GGA-PBEsol run on platinum telluride Pt5Te6 in R-3m, no. 166 finished: smallest principal value of the phonon-limited resistivity tensor at 300 K with spin-orbit coupling (SOC) = 16.25 μΩ·cm, maximum-to-minimum directional resistivity ratio including the spin-orbit interaction = 3.47, ρph(77 K) from Ziman's formula (SOC included) = 4.22 μΩ·cm, relative temperature coefficient of the electron-phonon resistivity, d(ln ρ)/dT, at 300 K with spin-orbit coupling (SOC) = 0.348 % per K, Drude relaxation time at 300 K with spin-orbit coupling = 12.5 fs, ħω_p (PBEsol+SOC) = 4.28 eV
GGA-PBEsol run on MgHfH4 in R-3m finished: smallest principal value of the phonon-limited resistivity tensor at 300 K with spin-orbit coupling (SOC) = 11.07 μΩ·cm, maximum-to-minimum directional resistivity ratio including the spin-orbit interaction = 506.71, ρph(77 K) from Ziman's formula (SOC included) = 2.54 μΩ·cm, relative temperature coefficient of the electron-phonon resistivity, d(ln ρ)/dT, at 300 K with spin-orbit coupling (SOC) = 0.416 % per K, Drude relaxation time at 300 K with spin-orbit coupling = 21.5 fs, ħω_p (PBEsol+SOC) = 3.71 eV
GGA-PBEsol run on Pt4Zn3Ga intermetallic in Pmmm, no. 47 finished: smallest principal value of the phonon-limited resistivity tensor at 300 K with spin-orbit coupling (SOC) = 4.15 μΩ·cm, maximum-to-minimum directional resistivity ratio including the spin-orbit interaction = 1.88, ρph(77 K) from Ziman's formula (SOC included) = 1.18 μΩ·cm, relative temperature coefficient of the electron-phonon resistivity, d(ln ρ)/dT, at 300 K with spin-orbit coupling (SOC) = 0.346 % per K, Drude relaxation time at 300 K with spin-orbit coupling = 19.5 fs, ħω_p (PBEsol+SOC) = 6.62 eV
GGA-PBEsol run on antifluorite Ir2P finished: smallest principal value of the phonon-limited resistivity tensor at 300 K with spin-orbit coupling (SOC) = 6.06 μΩ·cm, maximum-to-minimum directional resistivity ratio including the spin-orbit interaction = 1.00, ρph(77 K) from Ziman's formula (SOC included) = 0.95 μΩ·cm, relative temperature coefficient of the electron-phonon resistivity, d(ln ρ)/dT, at 300 K with spin-orbit coupling (SOC) = 0.371 % per K, Drude relaxation time at 300 K with spin-orbit coupling = 15.5 fs, ħω_p (PBEsol+SOC) = 7.22 eV